compound & space group & method & compression modulus [GPa] \\
\hline
monoclinic indium scandium aluminum nitride (InScAlN$_{3}$) & C2/m & DFT (PBEsol) & 208 \\